{"compound": "orthorhombic manganese nickel germanide MnNi₂Ge₃", "space_group": "Pnma", "method": "r²SCAN", "incompressibility [GPa]": 117}
{"compound": "hexagonal strontium tantalum oxide SrTa₄O₁₁", "space_group": "P6₃22", "method": "r²SCAN", "incompressibility [GPa]": 188}
{"compound": "cubic lutetium scandium aluminum oxide Lu₃Sc₂Al₃O₁₂", "space_group": "Ia-3d", "method": "r²SCAN", "incompressibility [GPa]": 178}
{"compound": "cubic lead zinc tungsten oxide Pb₃Zn₃W₂O₁₂", "space_group": "Ia-3d", "method": "r²SCAN+U", "incompressibility [GPa]": 124}